Simulation summary

CoPt2 [I4_1/amd] was studied in r2SCAN meta-GGA, where its formation enthalpy equals -0.14 eV atom⁻¹.

Within DSH, chlorine-site sulfur (SCl) in CuH3NCl [I2_13] (1 in 8) is found to have a calculated energy separation between the highest filled and lowest empty states of 0.000 eV, a net μ_spin per cell of 1 μB and a largest single-site spin moment (m_max) of 0.225 μB.

the body-centered cubic strontium(111) surface (5.4 Å film) was studied in PBEsol+D3(BJ), where its density of states N(E) averaged over approximately EF ± 0.2 eV equals 1.590 states/eV per atom.

the Ga2S2Te(010) surface [Cc] (6.9 Å film) was studied in r2SCAN meta-GGA, where its surface energy σ equals 0.54 J/m².

Within HISS, NiPtO3 [R-3] (remark: not the ground state) is found to have a largest single-site spin moment (m_max) of 1.754 μB.

Within rVV10, molybdenum-site niobium (NbMo) in Ti2WMoTe8 [Pmm2] (1 in 4) is found to have a density of states N(E) averaged over approximately EF ± 0.4 eV of 0.764 states/eV per atom.

Carbon-site germanium (GeC) in MAX-phase Ta2GaC (1 in 8) was studied in optB88-vdW, where its density of states N(E) averaged over approximately EF ± 0.4 eV equals 0.414 states/eV per atom.

Lu2MnSe4 [Fd-3m] was studied in r2SCAN meta-GGA, where its largest single-site spin moment (m_max) equals 4.486 μB.

Within r2SCAN meta-GGA, a neutral Ge vacancy (site 4 of 5) in Sn3Ge5 [Cm] (32-atom cell, Ge-rich) is found to have an E_form of 1.70 eV.

the cubic lithium sulphide(110) surface (8.0 Å film) was studied in HSE06@PBE, where its calculated Eg (direct) equals 4.503 eV.

The (010) surface of In4Sn5 [C2/m] (9.6 Å film) was studied in HSEsol (remark: doubtful: it includes the strain energy of another functional's geometry), where its surface energy σ equals 0.50 J/m².

the Cu2ZnAl2(100) surface [Pmmn] (8.1 Å film) was studied in r2SCAN meta-GGA, where its electron work function equals 4.62 eV.

Within AM05, the In4GaAs2Sb3(100) surface [I-4m2] (6.7 Å film) (remark: doubtful: it includes the strain energy of another functional's geometry) is found to have a surface energy σ of 0.46 J/m².

Zinc-site aluminum (AlZn) in Rb2ZnAsH [P2_1/m] (1 in 6) was studied in HSE06 hybrid DFT, where its calculated largest gap near EF equals 1.054 eV, its calculated energy separation between the highest filled and lowest empty states equals 1.054 eV, its net μ_spin per cell equals 1 μB and its largest single-site spin moment (m_max) equals 0.045 μB.

the Fe2CoNi3(10-10) surface [P-3m1] (6.4 Å film) was studied in r2SCAN meta-GGA, where its electron work function equals 4.53 eV.

Germanium-site indium (InGe) in Sr2Cu3Ga4Ge [P-4m2] (1 in 4) was studied in r2SCAN meta-GGA, where its density of states N(E) averaged over approximately EF ± 0.4 eV equals 0.376 states/eV per atom.

Ti3TaC3 [Cmcm] was studied in HSE06 hybrid DFT, where its calculated bandgap energy equals 0.00 eV.

Ba2AgAu4Sb3 [P-4m2] was studied in MS-B86bl, where its density of states N(E) averaged over approximately EF ± 0.4 eV equals 0.319 states/eV per atom.

A neutral In-on-Au antisite in TiAuIn2 [P4/mmm] (32-atom cell) was studied in r2SCAN meta-GGA, where its density of states N(E) averaged over approximately EF ± 0.4 eV equals 0.474 states/eV per atom.

Within DFT-LDA, a neutral sulfur vacancy defect (VS) (site 1 of 3) in Cd4Hg2S5Te [C222] (24-atom cell, from the pure elements) (remark: doubtful: it includes the strain energy of another functional's geometry) is found to have an E_form of 2.36 eV.

Within r2SCAN meta-GGA, Cd5ZnS4Te2 [Pmm2] is found to have a CBM effective mass of 0.13 m_0.

Within r2SCAN meta-GGA, Na7Ag5Sb4O16 [P2] is found to have a formation enthalpy of -1.40 eV atom⁻¹.

The (010) surface of YHfNi2Al4 [Amm2] (10.1 Å film) was studied in HSE06 hybrid DFT, where its density of states N(E) averaged over approximately EF ± 0.2 eV equals 0.336 states/eV per atom.

An ultrathin sheet of In4Se3S [P2/m] (2 layers) was studied in r2SCAN+D3(BJ), where its calculated bandgap energy equals 1.60 eV.